Calculated properties

1. O-terminated TiN(111) with 1 ML O on the sites of the next N layer and H on 1/3 of the O atoms, reaction OH* + aniline → NHPh* + H2O, 0.93 nm² cell, gas at 10 Pa: transition-state theory on r2SCAN+rVV10 (remark: this method missed its lab check on sticking probabilities) Arrhenius activation energy of the reaction from the adsorbed state at 250 °C 3.34 eV, log₁₀ of the Arrhenius prefactor for the surface reaction starting from the adsorbed state, in s⁻¹, at 250 °C 12.2, log10 of the forward rate constant from the adsorbed state (s⁻¹) at 250 °C -20.0, common logarithm of the rate coefficient for the reverse process (per second) at 250 °C -6.2, log10 of the fraction of impinging molecules that react at 250 °C -29.4